r2SCAN+rVV10 predicts that the reaction O-Al(NMe2)2* + NH3 → O-Al(NH2)(NMe2)* + HNMe2 (co-reactant's ligand exchange; following O-H* + Al(NMe2)3 → O-Al(NMe2)2* + HNMe2; the grafted Al is bonded to one O and one OH of the surface) on SiO2(101) (α-cristobalite, 4.9 single silanols/nm²) (1.63 nm² cell) has a highest occupied level of the slab relative to the vacuum level before the reaction of -5.39 eV, a slab ε_LUMO referenced to the vacuum level (before reaction) of -1.24 eV, a highest occupied level of the slab relative to the vacuum level after the reaction and removal of any gaseous product of -5.37 eV and a slab LUMO energy relative to vacuum after the reaction step (any gaseous product removed) of -1.30 eV.
r2SCAN+rVV10 predicts that the etch step (*N)Si(OH)3 + H2O(g) → *NH + Si(OH)4(g) (H2O breaking the last Si-N back bond; once the site has reacted with 2 H2O) on a-Si3N4 surface model with 4.3 NH2 sites and 4.3 NH sites per nm² (at the Si that starts bonded to O at 1.63, O at 1.64, O at 1.64 and N at 1.71 Å, whose 1.71 Å bond breaks, 1.16 nm² cell) (remark: its edge-sharing tetrahedra may be unusually reactive; one patch of a glass that a learned potential made; one site of one small amorphous model; the surface is metastable, as it has a lower form) has a highest occupied energy level of the slab relative to vacuum after the reaction step and removal of any gaseous product of -4.64 eV, a lowest unoccupied energy level of the slab relative to vacuum after the reaction step and removal of any gaseous product of -0.82 eV and a shift in the out-of-plane dipole per cell relative to the pre-step surface (positive toward vacuum, after reaction and loss of any volatile product) of 0.27 e Å.
r2SCAN+rVV10 gives the reaction Si-H* + Zr(MeCp)2Me(OMe) → Si-Zr(MeCp)2(OMe)* + CH4 (ligand exchange on a hydrogen-ended surface) on Si(100)-(2×1), with one H on each dimer atom (1.18 nm² cell) (remark: its k-points omit Γ, so the gap may be too wide) a highest occupied level of the slab relative to the vacuum level before the reaction of -5.26 eV, a slab ε_LUMO referenced to the vacuum level (before reaction) of -3.56 eV, a highest occupied level of the slab relative to the vacuum level after the reaction and removal of any gaseous product of -4.03 eV and a slab LUMO energy relative to vacuum after the reaction step (any gaseous product removed) of -2.36 eV.
r2SCAN+rVV10 gives the etch step (*Si)2GeCl2 → the surface without it + GeCl2(g) (GeCl2 leaving; once the site has reacted with 1 HCl) on chlorine-passivated Si0.5Ge0.5(100)-2×1 surface with a single Cl bonded to every dimer atom (at the Ge that starts bonded to Cl at 2.17, Cl at 2.19, Si at 2.41 and Si at 2.43 Å, whose 2.43 Å bond breaks, whose 2.41 Å bond breaks, 1.22 nm² cell) (remark: includes the strain of a crowded layer; its k-points omit Γ, so the gap may be too wide; one random arrangement of the alloy) a highest occupied level of the slab relative to the vacuum level before reaction of -6.31 eV, a position of the slab's lowest empty level prior to reaction, with the vacuum level set to zero of -4.84 eV, a highest occupied energy level of the slab relative to vacuum after the reaction step and removal of any gaseous product of -6.25 eV and a lowest unoccupied energy level of the slab relative to vacuum after the reaction step and removal of any gaseous product of -5.61 eV.